compound	space group	method	result
Sr3CaPt6Zn2	R3m, rhombohedral	PET-MAD-S 1.6 (machine-learned potential)	shear modulus (Hill average) 49.33 GPa; Young's modulus (Hill average) 128.2 GPa; highest zone-centre vibration of the computed cell 225.6 cm⁻¹; energy of mixing from Ca2Pt3Zn and Sr2Pt3Zn in the R-3m structure 5.318 meV/atom; Poisson's ratio (Hill average) 0.300; longitudinal speed of sound in a polycrystal 3.902 km/s
CsAgI2	P4/nmm	PET-MAD-S 1.6 (machine-learned potential)	shear modulus (Hill average) 4.47 GPa; Young's modulus (Hill average) 11.99 GPa; elastic constant C11 19.40 GPa; elastic constant C12 15.96 GPa; elastic constant C13 4.55 GPa; elastic constant C33 23.97 GPa
In2Ga3As4P	Cm, monoclinic	MACE-MPA-0 (machine-learned potential)	shear modulus (Hill average) 27.53 GPa; Young's modulus (Hill average) 71.49 GPa; highest zone-centre vibration of the computed cell 325.9 cm⁻¹; energy of mixing from Ga5As4P and In5As4P in the Imm2 structure 19.85 meV/atom; Poisson's ratio (Hill average) 0.299; Vickers hardness (empirical estimate) 4.156 GPa
LiAgCdSiSe3Te	P1, triclinic	MACE-MPA-0 (machine-learned potential)	shear modulus (Hill average) 12.77 GPa; Young's modulus (Hill average) 33.98 GPa; Poisson's ratio (Hill average) 0.330; longitudinal speed of sound in a polycrystal 3.260 km/s; transverse speed of sound in a polycrystal 1.641 km/s; elastic Debye temperature 182.3 K
CuAlSTe	I2_12_12_1, orthorhombic	PET-OMat-S (machine-learned potential)	shear modulus (Hill average) 27.62 GPa; Young's modulus (Hill average) 71.92 GPa; Poisson's ratio (Hill average) 0.302; longitudinal speed of sound in a polycrystal 4.644 km/s; transverse speed of sound in a polycrystal 2.474 km/s; elastic Debye temperature 289.3 K
Sr2Zn3Al	Cm	PET-MAD-S 1.6 (machine-learned potential)	shear modulus (Hill average) 20.49 GPa; Young's modulus (Hill average) 52.31 GPa; Poisson's ratio (Hill average) 0.277; longitudinal speed of sound in a polycrystal 3.780 km/s; transverse speed of sound in a polycrystal 2.101 km/s; elastic Debye temperature 242.4 K
Ca2Mn2Rh2AsP3	C2, monoclinic	PET-OMat-S (machine-learned potential)	shear modulus (Hill average) 58.54 GPa; Young's modulus (Hill average) 140.1 GPa; highest zone-centre vibration of the computed cell 396.5 cm⁻¹; energy of mixing from CaMnRhP2 and CaMnRhAs2 in the I-4m2 structure 3.925 meV/atom; Poisson's ratio (Hill average) 0.197; longitudinal speed of sound in a polycrystal 5.175 km/s
ZnAg3Zr4Bi4	I4mm, tetragonal	PET-OMat-S (machine-learned potential)	shear modulus (Hill average) 25.46 GPa; Young's modulus (Hill average) 67.43 GPa; elastic constant C11 96.18 GPa; elastic constant C12 48.68 GPa; elastic constant C13 44.87 GPa; elastic constant C33 106.7 GPa
HgPbCl6	R-3, rhombohedral	PET-MAD-S 1.6+D3(BJ) (machine-learned potential)	shear modulus (Hill average) 5.70 GPa; Young's modulus (Hill average) 16.05 GPa; elastic constant C11 40.00 GPa; elastic constant C12 23.66 GPa; elastic constant C13 21.24 GPa; elastic constant C33 51.23 GPa
Ca5NbO6	C2/m, monoclinic	SevenNet-l3i5 (machine-learned potential)	shear modulus (Hill average) 51.62 GPa; Young's modulus (Hill average) 135.2 GPa; Poisson's ratio (Hill average) 0.309; longitudinal speed of sound in a polycrystal 6.857 km/s; transverse speed of sound in a polycrystal 3.603 km/s; elastic Debye temperature 503.2 K
Ca3Ag2Al	P4/mmm, tetragonal	MACE-MPA-0 (machine-learned potential)	shear modulus (Hill average) 20.57 GPa; Young's modulus (Hill average) 51.35 GPa; elastic constant C11 54.11 GPa; elastic constant C12 21.85 GPa; elastic constant C13 25.96 GPa; elastic constant C33 50.53 GPa
MgZrRuRh	F-43m, cubic	PET-OMat-S (machine-learned potential)	shear modulus (Hill average) 63.06 GPa; Young's modulus (Hill average) 165.5 GPa; elastic constant C11 226.3 GPa; elastic constant C12 107.0 GPa; elastic constant C44 65.42 GPa; Poisson's ratio (Hill average) 0.312
Ba3Sc2ZrS5O4	P1, triclinic	MACE-MPA-0 (machine-learned potential)	shear modulus (Hill average) 31.30 GPa; Young's modulus (Hill average) 78.29 GPa; highest zone-centre vibration of the computed cell 653.8 cm⁻¹; Poisson's ratio (Hill average) 0.251; longitudinal speed of sound in a polycrystal 4.669 km/s; transverse speed of sound in a polycrystal 2.693 km/s
Ti2PdAg	P4/mmm, tetragonal	MACE-MPA-0 (machine-learned potential)	shear modulus (Hill average) 38.70 GPa; Young's modulus (Hill average) 105.8 GPa; elastic constant C11 162.7 GPa; elastic constant C12 104.0 GPa; elastic constant C13 121.6 GPa; elastic constant C33 186.6 GPa
CdHg2S3	Cc, monoclinic	DFT (PBEsol)	shear modulus (Hill average) 16.21 GPa; Young's modulus (Hill average) 44.64 GPa; Poisson's ratio (Hill average) 0.377; longitudinal speed of sound in a polycrystal 3.499 km/s; transverse speed of sound in a polycrystal 1.554 km/s; elastic Debye temperature 178.2 K
GeSi4C5	I-4, tetragonal	PET-OMAD-S (machine-learned potential)	shear modulus (Hill average) 165.7 GPa; Young's modulus (Hill average) 391.9 GPa; elastic constant C11 392.8 GPa; elastic constant C12 94.28 GPa; elastic constant C13 129.7 GPa; elastic constant C33 358.8 GPa
CaZnSSe	P-4m2, tetragonal	PET-OMat-S (machine-learned potential)	shear modulus (Hill average) 8.50 GPa; Young's modulus (Hill average) 24.01 GPa; elastic constant C11 70.59 GPa; elastic constant C12 23.51 GPa; elastic constant C13 39.76 GPa; elastic constant C33 67.36 GPa
Ca3SnGe2Te6	P1	PET-MAD-S 1.6 (machine-learned potential)	shear modulus (Hill average) 22.61 GPa; Young's modulus (Hill average) 55.39 GPa; highest zone-centre vibration of the computed cell 179.7 cm⁻¹; energy of mixing from CaGeTe2 and CaSnTe2 in the Pm structure 2.114 meV/atom; Poisson's ratio (Hill average) 0.225; longitudinal speed of sound in a polycrystal 3.550 km/s
KBiSTe	R3m, rhombohedral	PET-OMAD-S (machine-learned potential)	shear modulus (Hill average) 17.93 GPa; Young's modulus (Hill average) 44.95 GPa; elastic constant C11 58.39 GPa; elastic constant C12 16.40 GPa; elastic constant C13 19.10 GPa; elastic constant C33 47.97 GPa
AgCuZnPbSe4	I-4	PET-OMat-S (machine-learned potential)	shear modulus (Hill average) 14.53 GPa; Young's modulus (Hill average) 39.62 GPa; elastic constant C11 60.38 GPa; elastic constant C12 43.17 GPa; elastic constant C13 42.34 GPa; elastic constant C33 58.34 GPa
Zr3CoNi2Ga3	P-62m, hexagonal	PET-OMat-S (machine-learned potential)	shear modulus (Hill average) 59.04 GPa; Young's modulus (Hill average) 155.0 GPa; elastic constant C11 215.1 GPa; elastic constant C12 74.06 GPa; elastic constant C13 123.7 GPa; elastic constant C33 166.1 GPa
Cd7S4Te3	R3m, rhombohedral	DFT (PBEsol)	shear modulus (Hill average) 15.28 GPa; Young's modulus (Hill average) 41.58 GPa; elastic constant C11 74.08 GPa; elastic constant C12 38.73 GPa; elastic constant C13 34.98 GPa; elastic constant C33 82.26 GPa
SrCaO2	I4_1/amd, tetragonal	rigid-ion Morse (force field)	shear modulus (Hill average) 51.07 GPa; Young's modulus (Hill average) 129.5 GPa; elastic constant C11 204.2 GPa; elastic constant C12 34.53 GPa; elastic constant C13 36.81 GPa; elastic constant C33 214.2 GPa
MgCdZn2Se4	P3m1, trigonal	PET-OMat-S+D3(BJ) (machine-learned potential)	shear modulus (Hill average) 19.22 GPa; Young's modulus (Hill average) 51.59 GPa; elastic constant C11 79.94 GPa; elastic constant C12 44.20 GPa; elastic constant C13 35.75 GPa; elastic constant C33 99.95 GPa